Formula	Symmetry	Case	Functional	Shortest Ca-O distance (among the unstrained crystal's neighbours, at the highest stress) [Å]	Longest Ca-O distance (among the unstrained crystal's neighbours, at the highest stress) [Å]
CaO	Fm-3m	pure shear stress on the (001) plane in the [110] direction	r2SCAN	2.36	2.54